Calculated properties

trigonal SiBi4Te7 (space group P-3m1) by GFN1-xTB (tight binding) => volume 28.5 Å^3/atom